We ran PET-OMAD-S (machine-learned potential) on ordered Ge0.25Si0.75 (space group R3) and found that its formation energy is 0.01 eV/atom.

We ran EAM (force field) on Ni3Fe (space group Fm-3m) and found that its energy relative to the R-3m structure is 64.68 meV/atom.

We ran DFT (PBEsol) on Sr3Hf2SnO9 (space group P-3m1) (biaxial ε_∥ = -0.8%, (0001) plane) and found that its theoretical smallest direct gap is 4.570 eV.

We ran DFT (PBEsol) on Cr2MoO9 (space group Cmmm) (on the lattice of W2MoO9) and found that its density of states within about 0.4 eV of the Fermi level is 0.403 states/eV per atom, its spin polarisation near the Fermi level is -21.13 % and its largest spin moment on one atom is 0.172 μB.